formula & space group & system & theory & remark & lowest principal component of the activation elastic dipole tensor, transition state minus the orientation average of the ground state (positive if the crystal expands) [eV] & ΔP2 (ΔP1 ≤ ΔP2 ≤ ΔP3), principal values of the saddle-point elastic dipole minus the orientation-averaged ground-state dipole, positive = expansive [eV] & highest principal value of the activation elastic dipole tensor (saddle point minus orientation-averaged ground state, positive for expansion) [eV] \\
\hline
bromellite (BeO) & - & diffusion of interstitial Ga, path: the lowest for long-range travel within one plane, charge +3 & HSE06 hybrid DFT & not checked against measurements & -0.1 & 3.4 & 6.5 \\
cubic BAs & - & diffusion of interstitial Hf, path: the lowest for long-range travel, charge +2 & r2SCAN meta-GGA & not checked against measurements & -19.5 & -1.7 & 30.1 \\
sinoite (Si2N2O) & - & diffusion of interstitial Au, path: the lowest for long-range travel along one line, charge +1 & HSE06 hybrid DFT & not checked against measurements & 0.8 & 3.3 & 8.8 \\
periclase (MgO) & - & diffusion of interstitial Au, path: the lowest for long-range travel, charge +1 & r2SCAN meta-GGA & not checked against measurements & -3.0 & 1.0 & 3.4 \\
theta-Al2O3 & C2/m & Mo migration by the interstitial mechanism, path: the lowest for long-range travel along one line, charge +2 & HSE06 hybrid DFT & a rival form or path lies close; the supercell may bias an open shell's anisotropy; not checked against measurements & -28.3 & 7.2 & 24.8 \\
bcc Ta & - & Vac_Ta-mediated Zr_Ta diffusion, path: the lowest for long-range travel & r2SCAN meta-GGA & the same calculation in PBEsol missed its lab check & -0.7 & 0.4 & 2.4 \\
ZrSiO4 & I41/amd, no. 141 & diffusion of interstitial Sb, path: the lowest for long-range travel along one line, charge +3 & r2SCAN meta-GGA & not checked against measurements & -5.2 & -4.8 & 1.0 \\
alpha-quartz GeO2 & P3121, no. 152 & diffusion of interstitial Cr, path: the lowest for long-range travel along one line, charge +3 & DFT (PBEsol) & a rival form or path lies close; the supercell may bias an open shell's anisotropy; not checked against measurements & 0.5 & 1.3 & 2.1 \\
cubic BN & - & diffusion of interstitial In, path: the lowest for long-range travel, charge +1 & r2SCAN meta-GGA & not checked against measurements & -22.4 & 6.9 & 20.8 \\
C-type Sc2O3 & - & diffusion of interstitial Ge, path: the lowest for long-range travel, charge 0 & r2SCAN meta-GGA & not checked against measurements & -3.6 & 6.8 & 13.9 \\
cubic Y2O3 & Ia-3 & Fe migration by the interstitial mechanism, path: the lowest for long-range travel, charge 0 & r2SCAN meta-GGA & a rival form or path lies close; the supercell may bias an open shell's anisotropy; not checked against measurements & -3.9 & 4.0 & 6.2 \\
rock salt ZrN & - & Vac_Zr-mediated Ni_Zr diffusion, path: the lowest for long-range travel & DFT (PBEsol) & a rival form or path lies close; not checked against measurements & 1.8 & 5.8 & 17.6 \\